Calculated properties

stack of orthorhombic Hf0.5Zr0.5O2 between TiN(111) electrodes with 5.6 more O per nm², the stack's interface 1 / r2SCAN meta-GGA (remark: one small model of the interface; the same calculation in HSE06 failed its lab check) / electron barrier height Φ_B,n at the electrode/oxide interface 0.15 eV